First-principles data

Q: What does r²SCAN give for Ba4Sr3Mg (P4/mmm)?
A: The ρλ along the worst axis is 132 ×10⁻¹⁶ Ω m² and the spin polarisation of the current is 9 %.

Task: estimate the r²SCAN result for La5ScAg4 (P4/mmm).
Answer: C11 69.6 GPa, C12 40.7 GPa, C13 42.0 GPa, C33 63.6 GPa, C44 23.1 GPa and C66 24.0 GPa